Formula	Space group	Case	Functional	Remark	Result
cubic diamond (C)	-	Te(C) defect, charge state +1, 1 unpaired electron, free-carrier scattering neglected, defect concentration 1 × 10²⁰ cm⁻³	HSE06 (partly with r2SCAN force constants) + T-matrix and Boltzmann transport	the same calculation in r2SCAN missed its lab check on dopants that give free carriers; leaves out scattering by the defect's spin or reorientation; from a small supercell, whose images affect the defect strongly	mean defect scattering rate of 4 THz phonons 580 ns⁻¹; mean defect scattering rate of 6 THz phonons 500 ns⁻¹; mean defect scattering rate of 8 THz phonons 180 ns⁻¹; mean defect scattering rate of 12 THz phonons 130 ns⁻¹; mean defect scattering rate of 16 THz phonons 170 ns⁻¹; mean defect scattering rate of 24 THz phonons 140 ns⁻¹
zinc-blende ZnSe	F-43m, no. 216	P(Se) defect, -1 charge state, 1 × 10²⁰ defects per cm³, excluding phonon scattering by free carriers	PBEsol (partly with r2SCAN force constants) + T-matrix and Boltzmann transport	the same calculation in r2SCAN missed its lab check on dopants that give free carriers; the defect's scattering is probably a little low	mean defect scattering rate of 0.5 THz phonons 0.013 ns⁻¹; mean defect scattering rate of 1 THz phonons 0.29 ns⁻¹; mean defect scattering rate of 1.5 THz phonons 2.6 ns⁻¹; mean defect scattering rate of 2 THz phonons 24 ns⁻¹; mean defect scattering rate of 3 THz phonons 43 ns⁻¹
zinc-blende SiC	-	Coᵢ defect, -1 charge state, 1 × 10²⁰ defects per cm³, excluding phonon scattering by free carriers	r2SCAN + T-matrix and Boltzmann transport	this method missed its lab check on dopants that give free carriers; the defect's scattering is probably a little low	mean defect scattering rate of 2 THz phonons 0.47 ns⁻¹; mean defect scattering rate of 3 THz phonons 3.6 ns⁻¹; mean defect scattering rate of 4 THz phonons 24 ns⁻¹; mean defect scattering rate of 6 THz phonons 330 ns⁻¹; mean defect scattering rate of 8 THz phonons 82 ns⁻¹; mean defect scattering rate of 12 THz phonons 51 ns⁻¹
bixbyite In₂O₃	-	Fe(In) defect, indium site with S₆ site symmetry, charge +1, 4 unpaired electrons, no scattering by free carriers, 1e20 defects per cm³	r2SCAN + T-matrix and Boltzmann transport	this method missed its lab check on dopants that give free carriers; the defect's scattering is probably a little low; leaves out scattering by the defect's spin or reorientation; the change in the bonds probably reaches beyond the atoms calculated	mean defect scattering rate of 0.5 THz phonons 0.029 ns⁻¹; mean defect scattering rate of 1 THz phonons 0.42 ns⁻¹; mean defect scattering rate of 1.5 THz phonons 1.9 ns⁻¹; mean defect scattering rate of 2 THz phonons 6.1 ns⁻¹; mean defect scattering rate of 3 THz phonons 48 ns⁻¹; mean defect scattering rate of 4 THz phonons 63 ns⁻¹
alpha-Ga₂O₃	R-3c, no. 167	Alᵢ defect, +3 charge state, 1 × 10²⁰ defects per cm³, excluding phonon scattering by free carriers	PBEsol (partly with r2SCAN force constants) + T-matrix and Boltzmann transport	the same calculation in r2SCAN missed its lab check on dopants that give free carriers; the defect's scattering is probably a little low	mean defect scattering rate of 1.5 THz phonons 12 ns⁻¹; mean defect scattering rate of 2 THz phonons 43 ns⁻¹; mean defect scattering rate of 3 THz phonons 280 ns⁻¹; mean defect scattering rate of 4 THz phonons 160 ns⁻¹; mean defect scattering rate of 6 THz phonons 180 ns⁻¹; mean defect scattering rate of 8 THz phonons 220 ns⁻¹
rutile SnO₂	-	Be(Sn) defect, defect charge -2, Be in a relaxed off-site position, scattering by free carriers excluded, 1e20 defects per cm³	r2SCAN + T-matrix and Boltzmann transport	this method missed its lab check on dopants that give free carriers; the defect's scattering is probably a little low	mean defect scattering rate of 1.5 THz phonons 4.7 ns⁻¹; mean defect scattering rate of 2 THz phonons 17 ns⁻¹; mean defect scattering rate of 3 THz phonons 88 ns⁻¹; mean defect scattering rate of 4 THz phonons 96 ns⁻¹; mean defect scattering rate of 6 THz phonons 150 ns⁻¹; mean defect scattering rate of 8 THz phonons 120 ns⁻¹